Simulation summary

With r2SCAN, we obtain for Zn2Cd2SSe2Te (space group Cm, no. 8) an enthalpy of formation of -0.73 eV/atom. Calculations on BC8 elemental silicon (+1% biaxial strain in the (111) plane, other dimensions held) with PBEsol yield a total energy per atom referenced to zero strain of 2.422 meV per atom and an average in-plane normal stress (+ tensile, − compressive) of 2.124 GPa. In the lab, HfSi (Pnma) shows a formation enthalpy of -142 kJ/mol (298 K). Calculations on hafnium monosilicide (space group Fm-3m, no. 225) with LDA yield an enthalpy of formation of -0.61 eV/atom. When unstrained WO3 (P21/c) is measured, the band gap is 2.75 eV (crystalline). With HSE06, we obtain for tungstia (space group Pbcm, no. 57) (-0.75% uniaxial strain along [100]) a calculated VBM–CBM gap of 2.75 eV. With MACE-MPA-0 (machine-learned potential), we obtain for YSc4 (space group I4/mmm, no. 139) an enthalpy of formation of 0.06 eV/atom. Calculations on YCuSnSe2S (space group Cc) (+2.4% biaxial strain in the (100) plane, other dimensions held) with PBEsol (remark: without LO-TO splitting) yield a highest-frequency Γ mode without LO–TO splitting of 260 1/cm. Calculations on Na2CoSnI6 (space group R3) with MACE-MPA-0 (machine-learned potential) yield a Voigt–Reuss–Hill shear modulus of 7.03 GPa, a Young's modulus (Voigt–Reuss–Hill average) of 18.68 GPa, a C11 of 29.44 GPa, a C12 of 13.68 GPa, a C13 of 13.07 GPa and a C33 of 25.34 GPa. With r²SCAN+D3(BJ), we obtain for HHgCl3 (space group P-1, no. 2) an enthalpy of formation of -0.74 eV/atom.